First-principles data

We ran r2SCAN+D3(BJ) on Hf2TaSe6 (R-3) (-0.8% biaxial strain in the (0001) plane) and found that its strain normal to the (0001) plane is 0.336 %. We ran DFT-r2SCAN on CoPtNi4 (Pm) and found that its density of states within about 0.2 eV of the Fermi level is 0.931 states/eV per atom, its spin polarisation near the Fermi level is -66.08 % and its largest spin moment on one atom is 2.031 μB. We ran HSE06+BSE on nitrogen(IV) oxide (P-1) (at 4.5 GPa) and found that its binding energy of the lowest direct exciton is 3.095 eV. We ran DFT-PBEsol on CdCu2I4 (I-42m) and found that its mean electron mass is 0.20 m_e.